Computed values

tetragonal PdRhMo2 in P4/mmm
functional: DFT-r2SCAN
reflectance (450 nm): 66 %
reflectance (550 nm): 66 %
reflectance (633 nm): 67 %
reflectance (650 nm): 67 %